Simulation summary

pyroxene MnCaGe₂O₆ (1 1 0) surface by r2SCAN+U+rVV10 -> semilocal EA 3.91 eV, E_vac − E_VBM (semilocal DFT) 5.76 eV